We ran PBEsol ΔSCF on r2SCAN+rVV10 geometries on a surface Ir atom (bonded to 9 Ir, and to In of the adsorbate; level with the adsorbate-free surface's top heavy atom; one of 3 alike) beside the adsorbed product of the step InMe3 → InMe2* + Me* on uncovered (111) face of iridium (at a coverage of 0.98/nm²) (remark: its lab check passed, but had no case like this; the product may have lower forms) and found that its core-level Ir 4f7/2 binding energy (from the Fermi level, calibrated to one measured line) is 60.35 eV and its core-level Ir 4f7/2 binding-energy shift (relative to the substrate's own line) is -0.46 eV.